First-principles data

- a 3-atom Al cluster on bare InP(110), lowest heaped or upright form: r²SCAN+rVV10 shortest Al-Al internuclear distance in the cluster 2.54 angstrom, distance to the nearest surface P atom 2.42 angstrom, q$_{B}$(cluster) 1.64 e, Σm_Hirshfeld over the cluster atoms (spin only) 0.6 μ_B, adhesion energy relative to the free cluster frozen in its supported geometry (positive = bound) 3.67 eV
- a 4-atom Al cluster on monolayer WSe2, lowest heaped or upright form: r²SCAN+rVV10 shortest Al-Al internuclear distance in the cluster 2.46 angstrom, distance to the nearest surface Se atom 2.58 angstrom, q$_{B}$(cluster) 0.91 e, Σm_Hirshfeld over the cluster atoms (spin only) 0.0 μ_B, adhesion energy relative to the free cluster frozen in its supported geometry (positive = bound) 1.24 eV